When the (010) face of Mg2Zn3SSe4 [Cm] (8.1 Å thick film) is calculated with DFT-PBEsol, the γ_surf is 0.45 J/m². When the (11-20) surface of NiAgCu3 [R3m] (5.2 Å film) is calculated with r2SCAN+rVV10 (remark: doubtful: it includes the strain energy of another functional's geometry), the γ_surf is 1.82 J/m². We ran PBEsol+D3 on the (100) face of ordered InAs0.4Sb0.6 [Imm2] (9.0 Å thick film) (remark: doubtful: it includes the strain energy of another functional's geometry) and found that its γ_surf is 0.61 J/m². When the (001) face of TiCu4 [Pnma] (6.4 Å thick film) is calculated with r2SCAN+rVV10, the γ_surf is 2.31 J/m². When the (11-20) face of MgCd2STe2 [P3m1] (6.6 Å thick film) is calculated with DFT (LDA) (remark: doubtful: it includes the strain energy of another functional's geometry), the γ_surf is 0.43 J/m². When the (010) face of ordered Sn1.5Ge2.5C [Imm2] (7.7 Å thick film) is calculated with rev-vdW-DF2, the γ_surf is 0.72 J/m². We ran PET-OMat-S (machine-learned potential) on the (110) face of ordered Mg0.2Zn0.8Sc [P4/mmm] (9.3 Å thick film) and found that its γ_surf is 1.13 J/m². We ran BEEF-vdW on the (110) face of Gd2AgZn [P4/mmm] (7.6 Å thick film) (remark: doubtful: it includes the strain energy of another functional's geometry) and found that its γ_surf is 0.98 J/m².